Relaxed structures from a DFT study of these cases:
- solid C3H6AsN (SMILES C[As](C)C#N); molecular crystal
- gaseous C3H6AsN (SMILES C[As](C)C#N)

They can include metastable forms, forms that only their symmetry keeps from distorting, and reference structures, such as a clean host or a free molecule. Many lattices were held, and may come from another functional.

The crystal (C3H6AsN), relaxed in rev-vdW-DF2 with the lattice free:
{"group": "P-1", "cell": {"a": 6.102, "b": 6.186, "c": 7.859, "alpha": 82.04, "beta": 69.49, "gamma": 60.67}, "sites": [["As", "2i", 0.3307, 0.7865, 0.3602], ["C", "2i", 0.1789, 0.8528, 0.1603], ["C", "2i", 0.289, 0.4063, 0.7897], ["C", "2i", 0.3449, 0.101, 0.3372], ["H", "2i", 0.0329, 0.01, 0.7905], ["H", "2i", 0.164, 0.4262, 0.7104], ["H", "2i", 0.2005, 0.6745, 0.1288], ["H", "2i", 0.2434, 0.3163, 0.9181], ["H", "2i", 0.2615, 0.5891, 0.8162], ["H", "2i", 0.287, 0.9165, 0.0394], ["N", "2i", 0.3505, 0.2875, 0.3362]]}

A free molecule (1 As, 3 C, 6 H and 1 N atoms), relaxed in rev-vdW-DF2:
11
pbc="F F F"
H -0.183 -1.339 1.091
H -1.707 -1.738 0.223
H -1.69 -0.414 1.428
H 1.247 2.05 -0.475
H 1.416 0.711 0.713
H 0.205 2.016 0.98
N 1.251 -1.411 -2.364
C 0.545 -0.742 -1.718
As -0.695 0.401 -0.764
C -1.103 -0.932 0.657
C 0.714 1.398 0.227
